Computed values

Calculations on a sheet of Ge3H (with Br for the outermost H) with r²SCAN yield an ionization potential of 5.63 eV.
Calculations on the (110) surface plane of indium titanium fluoride (InTiF$_{4}$) (space group No. 215) (7.3 Å thick film) with PBE yield a max. atomic spin moment m$_{s}$ of 0.632 μ_B.